## trigonal Se, substitutional As dopant (AsSe), 1/27 substitution
PBE+D3(BJ) results
remark: doubtful: it includes the strain energy of another functional's geometry
substitution energy: -0.09 eV

## HfSSe (P3m1), 2D sheet, 1L nanosheet
LDA results
electron affinity: 5.28 eV